Simulation summary

## YGaSi [P-62m]
PBEsol results
density: 5.386 g/cm³
mean distance to the nearest neighbour: 2.596 Å
lattice constant a: 7.053 Å
lattice constant c: 4.009 Å
mean distance from the Si site to its 4 nearest neighbours: 2.689 Å

## monoclinic ZrTa2C3 [C2/c]
PBE results
density: 11.55 g/cm³
mean distance to the nearest neighbour: 2.247 Å
lattice constant a: 5.569 Å
lattice constant b: 9.636 Å
lattice constant c: 5.561 Å
β of the conventional cell: 109.5 °

## SrCaHfTiO6 [F-43m]
r2SCAN results
density: 5.902 g/cm³
mean distance to the nearest neighbour: 2.129 Å
lattice constant a: 7.971 Å
mean distance from the Ti site to its 6 nearest neighbours: 1.945 Å

## Ba4As3 [I-43d]
PBEsol results
density: 5.347 g/cm³
mean distance to the nearest neighbour: 3.283 Å
lattice constant a: 9.870 Å
mean distance from the As site to its 8 nearest neighbours: 3.421 Å